Computed values

GaZnCuNi(110) surface [F-43m], slab: large by RPBE -> adsorption energy of H by RPBE -0.13 eV, adsorption energy of S by RPBE -1.09 eV, adsorption energy of H less that of S by RPBE 0.96 eV
C49 zirconium disilicide(021) surface by RPBE -> adsorption energy of H by RPBE -0.45 eV
ZnGa11N12 [P31m], (11-20) surface, slab: large by RPBE -> adsorption energy of H by RPBE -2.58 eV, adsorption energy of Cl by RPBE -0.66 eV, adsorption energy of H less that of Cl by RPBE -1.92 eV
Mn2Fe3Zn [P4/mmm], (001) surface, slab: large by RPBE -> adsorption energy of H by RPBE -0.49 eV, adsorption energy of N by RPBE -1.49 eV, adsorption energy of H less that of N by RPBE 1.00 eV